Calculated properties

| Crystal | Case | Functional | Remark | e²qQ/h of ²⁷Al [MHz] | net spin within the atom's Voronoi cell [electrons] |
|---|---|---|---|---|---|
| alpha-aluminum(III) oxide | pair made of a Si-for-Al substitution and an Al vacancy defect, charge +1, spin 3/2, about C3 symmetry, nucleus: Al with 6 O at 1.85 to 1.96 Å, 4.0 Å from the atom with the most spin, mean of 3 alike | DD-PBE0 on HSE06 geometries | the ground state is unsure | 3.13 | 0.006 |
| wurtzite aluminium nitride | pair made of a B-for-Al substitution and an Al vacancy defect, charge -2, spin 1/2, about C1 symmetry, nucleus: Al with 4 N at 1.88 to 1.90 Å, 4.65 Å from the atom with the most spin | DD-PBE0 on HSE06 geometries | - | 2.15 | 0.003 |